DFT results

Compound & Space group & Case & Theory & Remark & Formation energy [eV/atom] \\
\hline
Bi1 Cl1 Nb1 & #156 & - & PBE+D3(BJ) & - & -0.5 \\
Cd1 Te2 Zn1 & #122 & - & MACE-MPA-0 (machine-learned potential) & - & -0.5 \\
Bi1 Sb1 Se2 Te1 & #160 & nanosheet, number of layers: 1 & PBE+D3(BJ) & - & -0.2 \\
Hf1 O4 Sn1 & #88 & - & PBE & - & -2.5 \\
rhombohedral molybdenum(IV) sulfide & - & nanosheet, number of layers: 1 & LDA & doubtful: it includes the strain energy of another functional's geometry & -1.0 \\
In2Ga3Al3N8 & Pm & - & PBE & doubtful: it includes the strain energy of another functional's geometry & -0.6 \\
Cs2 H6 Mn1 & #225 & - & revPBE & doubtful: it includes the strain energy of another functional's geometry & -0.1 \\
S3 Se3 Sn2 Zr1 & #8 & nanosheet, number of layers: 1 & LDA & doubtful: it includes the strain energy of another functional's geometry & -0.7 \\